{"formula": "non-crystalline Ga2O3", "case": "O atom (bonded to 3 Ga at 1.83 to 2.19 Å) (the higher in coupling of 2 such), quenched structure 3, no defects", "xc": "LAK on r2SCAN geometries", "remark": "such values missed their lab check; a learned potential made the glass", "quadrupole coupling C_Q of ¹⁷O [MHz]": 4.72}
{"formula": "amorphous Al2O3 with 7.2 OH per nm²", "case": "reaction O-H* + MoO2Br2 → O-MoO2Br* + HBr at a full inhibitor layer of acetic acid (bound by AcOH + OH* → C2H3O2* + H2O; 5.4 per nm²), 1.11 nm² cell, gas at 10 Pa", "xc": "transition-state theory on optB88-vdW//r2SCAN+rVV10", "remark": "not checked against measurements; one patch of a glass that a learned potential made; the reference layer relaxed to a lower form; the slab has a lower form; with estimated vibrations", "log10 of the net rate per site in s⁻¹, ignoring competing reactions (250 °C)": -8.1, "log10 of the net rate per site in s⁻¹, ignoring competing reactions (400 °C)": -6.4, "log10 of the net rate per site in s⁻¹, ignoring competing reactions (550 °C)": -5.3}
{"formula": "amorphous In-Ga-Zn-O (In:Ga:Zn = 1:1:2)", "case": "Ga atom (neighbours O at 1.87, 1.88, 1.89, 1.93 and 2.15 Å; nearest metal Ga at 3.10 Å), quenched structure 4, no defects", "xc": "HSE06 ΔSCF on r2SCAN geometries", "remark": "not checked against measurements; a learned potential made the glass", "core-level Ga 2p binding-energy shift (relative to its element's mean in the defect-free film) [eV]": -0.11}
{"formula": "Ru(0001) (clean surface)", "case": "reaction [C4H4S]* + Ru(tmm)(CO)3 → [C4H4S]Ru(tmm)(CO)2* + CO (Ru(tmm)(CO)3 = tricarbonyl(trimethylenemethane)ruthenium) at a full inhibitor layer of thiophene (bound by thiophene → C4H4S*; 2.5 per nm²), less one molecule per cell,, A = 1.57 nm² per cell", "xc": "optB88-vdW//r2SCAN+rVV10", "remark": "not checked against measurements; other bonds change too", "reaction energy (from the separated reactants to the adsorbed products) [eV]": -2.25, "reaction energy (from the separated reactants to the separated products) [eV]": -0.96}
{"formula": "short-circuited capacitor of tetragonal P42/nmc HfO2(100) with Ti-terminated TiN(111) electrodes", "case": "8 cation planes thick, clamped to the polar phase's lattice, pseudocubic indices, fourfold axis in the plane along the polar phase's long axis, rock-salt TiN strained to fit the film, abrupt single-domain model", "xc": "r2SCAN+rVV10", "remark": "not checked against measurements", "out-of-plane zero-field polarization of the structure in the film's middle (counted from cubic fluorite) [μC/cm²]": 0.1, "electric displacement field in the film's middle [μC/cm²]": 0.0, "out-of-plane strain in the film's middle (relative to the bulk at the same in-plane lattice) [%]": 0.1}
{"formula": "Ir(EtCp)(CO)2/O2 thermal ALD of Ir on Ir(111) with an additional H2 pulse at the end of each cycle", "case": "doses: 10 Pa for 2 s then 100 Pa for 10 s then 100 Pa for 10 s, with 5 s purges", "xc": "a mean-field microkinetic model on optB88-vdW//rev-vdW-DF2 (worse than guessing on published processes)", "remark": "this model missed its lab check; the precursor already loosens a ligand as it lands; the model has no sink for the precursor's carbon, so any that stays limits growth; self-limited growth, with solid C favoured; growth that counts as self-limited may still rise with the dose", "net Ir growth per cycle (100 °C) [atoms/nm²]": 0.19, "net Ir growth per cycle (200 °C) [atoms/nm²]": 4.8}
{"formula": "diamond cubic Si", "sg": "Fd-3m, No. 227", "case": "monovacancy (Va_Si), total magnetization (μB): 0 for q = +2, 1 for q = +1", "xc": "HISS", "remark": "may be wrong, to judge by measurements; such values missed their lab check", "emission width at 0 K (electron capture at charge +2) [eV]": 0.11}
{"formula": "antimony-doped Hf0.5Zr0.5O2 in the polar Pca2_1 phase, Sb on 12.5% of cation sites with compensating V_O on 3.12% of O sites", "case": "zero stress, single Hf14Zr14Sb4O62 SQS, homogeneous polarization switching via Pbcm, O ions crossing the cation planes", "xc": "HSE06 on r2SCAN+rVV10 geometries", "calculated band gap (at the transition state) [eV]": 3.36}
{"formula": "In solute at the Σ13 (320)/[001] symmetrical tilt grain boundary of fcc Cu", "case": "one segregated atom for every 0.69 nm² of boundary", "xc": "DFT (r2SCAN)", "remark": "not checked against measurements", "free-surface segregation energy from a substitutional site in bulk Cu (negative if bound) (solute at its most stable site on either fracture surface) [eV]": -1.34}
{"formula": "wurtzite AlN with Li on 4.17% of the cation sites and V on 4.17% of the cation sites", "case": "stress-free, one quasi-random Al44Li2V2N48 cell, uniform polarization reversal through the layered hexagonal structure", "xc": "r2SCAN+rVV10", "remark": "this method missed its lab check; real films switch at far lower fields", "intrinsic coercive field from the path's steepest slope (forward) [MV/cm]": 24.7, "intrinsic coercive field from the path's steepest slope (backward) [MV/cm]": 23.0}
{"formula": "α-quartz SiO2", "sg": "P3221", "case": "Au migration by the interstitial mechanism, path: the lowest for long-range travel along one line, charge -1", "xc": "hybrid DFT (HSE06)", "remark": "a rival form or path lies close; not checked against measurements", "migration volume (positive if pressure raises the barrier) [Å³]": -4.6, "slope of the migration barrier with tensile biaxial strain in the (001) plane [meV/%]": 29, "slope of the migration barrier with tensile strain under uniaxial stress along [100] (minimum over orientations) [meV/%]": -4, "slope of the migration barrier with tensile strain under uniaxial stress along [100] (maximum over orientations) [meV/%]": 24}
{"formula": "4H-SiC:Bi (P63mc, [Bi] = 1.0×10²¹ cm⁻³, 2.08% of Si sites)", "case": "uncharged dopants in a regular array, each on a quasi-cubic site next to 4 carbon atoms, r2SCAN lattice as before doping, 3m symmetry at the dopant, SOC ignored", "xc": "LAK on r2SCAN geometries", "remark": "not checked against measurements; another form is close in energy, and other methods may prefer it", "shift of the valence band edge on doping (aligned at the host's cores) [eV]": -0.014, "spectral weight kept by the valence band edge [%]": 96, "share of the valence band edge on Bi [%]": 1.0, "spin splitting of the valence band edge (minority minus majority) [eV]": 0.016, "shift of the conduction band edge on doping (aligned at the host's cores) [eV]": -0.100, "spectral weight kept by the conduction band edge [%]": 94}